DFT results

According to r2SCAN+rVV10, the reaction Ru(chd)(CO)3 → C9H7O3Ru* + H* (by C-H scission; Ru(chd)(CO)3 = tricarbonyl(1,3-cyclohexadiene)ruthenium) at a full inhibitor layer of acetic acid (bound by AcOH → C2H3O2* + ½ H2; 7.6 per nm²), less one molecule per cell, on bare Ru(0001) (1.57 nm² cell) has a Bader charge of the reacting C atom at the transition state of -0.02 e and a Bader charge of the reacting H atom at the transition state of -0.14 e.
At the HSE06 on r2SCAN geometries level, a Ga atom (with a share of the trapped electrons; neighbours O at 1.77, 1.83 and 1.84 Å; nearest metal Zn at 2.75 Å; 1.71 Å from the defect) at an O vacancy (charge 0; the missing O was bonded to 1 In, 1 Ga and 1 Zn; nearest metals In at 1.6 Å, Ga at 1.7 Å, Zn at 1.8 Å, In at 3.7 Å and Zn at 4.0 Å) in amorphous InGaZnO4 of low density (4.75 g/cm³) (remark: such values missed their lab check; a learned potential made the glass; the sign means little, as η is near 1) shows a quadrupole coupling C_Q of ⁷¹Ga of -24.8 MHz and a field-gradient asymmetry η of 0.93.
At the HSE06 on r2SCAN geometries level, an In atom (bonded to 6 O; 3.77 Å from the defect) at an O vacancy holding one H (charge +1; as H on metal; the missing O was bonded to 2 In, 1 Ga and 1 Zn; nearest metals Zn at 1.9 Å, In at 2.2 Å, Ga at 2.4 Å, In at 2.6 Å and Zn at 3.1 Å) in a-In–Ga–Zn–O with cation ratio In:Ga:Zn = 2:1:2 (remark: such values missed their lab check, which had only other elements; a learned potential made the glass; the sign means little, as η is near 1) shows a quadrupole coupling C_Q of ¹¹⁵In of -311 MHz.
According to DD-PBE0 on HSE06 geometries, the $\mathrm{Ge_{Si}}$–$\mathrm{Co_{i}}$ center in diamond cubic Si [Fd-3m, no. 227] (charge +1, spin 1, about C2v symmetry, nucleus: Co with 9 Si at 2.42 to 2.75 Å and 1 Ge at 2.77 Å, part of the defect and with the most spin) (remark: not checked against measurements) has a quadrupole coupling eQVzz/h of ⁵⁹Co of 3.06 MHz.
At the transition-state theory on HSE06-D3(BJ)//r2SCAN+rVV10 level, the reaction [C4H10O3P]* + Ru(chd)(CO)3 → [C4H10O3P]Ru(chd)(CO)2* + CO (Ru(chd)(CO)3 = tricarbonyl(1,3-cyclohexadiene)ruthenium) at a full inhibitor layer of butylphosphonic acid (bound by BuPO3H2 + OH* → PC4H10O3* + H2O; 3.4 per nm²), less one molecule per cell, on amorphous SiO2 with 4.1 OH per nm² (1.45 nm² cell, gas at 10 Pa) (remark: not checked against measurements; no saddle was found; one patch of a glass that a learned potential made; the products lie above the transition state; the slab has a lower form; with estimated vibrations) shows a log10 of the net rate per site in s⁻¹, ignoring competing reactions (150 °C) of -8.2, a log10 of the net rate per site in s⁻¹, ignoring competing reactions (250 °C) of -6.6 and a log10 of the net rate per site in s⁻¹, ignoring competing reactions (350 °C) of -5.5.
At the transition-state theory on r2SCAN+rVV10 level, the reaction MoO2Cl2 → MoO2Cl* + Cl* at a full inhibitor layer of butanethiol (bound by BuSH + OH* → C4H9S* + H2O; 3.3 per nm²), less one molecule per cell, on amorphous HfO$_{2}$ film surface with an areal OH density of 6.7/nm² (1.19 nm² surface unit cell, gas-phase pressure of 10 Pa) (remark: not checked against measurements; from a constrained structure, not a true saddle; one patch of a glass that a learned potential made; with estimated vibrations) shows a log10 of the prefactor of the reaction from the adsorbed state in s⁻¹ (400 °C) of 13.5 and a log10 of the rate constant of the reaction from the adsorbed state in s⁻¹ (400 °C) of 11.7.
According to optB88-vdW//r2SCAN+rVV10, the reaction [C2H5O]* + Mo(NtBu)2(NMe2)2 → NMe2* + [C2H5O]Mo(NtBu)2(NMe2) (Mo(NtBu)2(NMe2)2 = bis(tert-butylimido)bis(dimethylamido)molybdenum) at a full inhibitor layer of ethanol (bound by EtOH → C2H5O* + ½ H2; 6.7 per nm²), less one molecule per cell, on bare tungsten(110) (1.48 nm² of surface per supercell) (remark: not checked against measurements; a higher saddle may lie on the way; an inhibitor lifts off the surface, over an unknown barrier; an unconfirmed saddle; the reference layer relaxed to a lower form) has a transition-state energy (relative to the separated reactants) of 2.29 eV and an activation barrier (from the adsorbed state) of 3.34 eV.
According to harmonic transition-state theory on rev-vdW-DF2, the Langmuir–Hinshelwood step NH$_{3}$* + F* → NH$_{2}$* + HF* on the (110) surface of Mo precovered with 7.1 F per nm² (slab area 1.12 × 10⁻¹⁴ cm² per cell) (remark: this method missed its lab check on clean surfaces' barriers; the layer rearranges into a higher form than its reference, and a lower one may exist; an adsorbed state may be short-lived) has a log10 of the backward rate constant in s⁻¹ (300 °C, per site at unit coverages) of 12.3.
According to r2SCAN-D4//ωB97X-D3(BJ), the gas-phase dissociative electron attachment e⁻ + HfCpBr → HfBr⁻ + Cp (remark: not checked against measurements; a ground state's spin is unsure) has a thermochemical threshold energy at 0 K of 3.98 eV.
At the PBEsol on HSE06 geometries level, the $\mathrm{Ge_{N}}$ defect in β-Si$_{3}$N$_{4}$ (charge -2, spin 1/2, on the N site with 3 Si at a mean 1.74 Å, about Cs symmetry, nucleus: Si with 4 N at 1.72 to 1.74 Å, 4.54 Å from the atom with the most spin) (remark: this charge is never the stable one) shows a net spin on the atom (in its Voronoi cell) of 0.020 electrons.
According to harmonic transition-state theory on rev-vdW-DF2, HN(CH$_{3}$)$_{2}$* ⟶ N(CH$_{3}$)$_{2}$* + H* at the Ni-terminated (100) facet of δ-phase Ni$_{2}$Si (lattice constants b < a < c) (remark: this method missed its lab check on barriers) has a log10 of the forward rate constant in s⁻¹ (200 °C) of -1.3, a log10 of the forward rate constant in s⁻¹ (300 °C) of 1.1, a log10 of the forward rate constant in s⁻¹ (400 °C) of 2.8, a log10 of the backward rate constant in s⁻¹ (300 °C, per site at unit coverages) of 3.4 and a log10 of the reaction probability per collision from the gas (300 °C) of -3.1.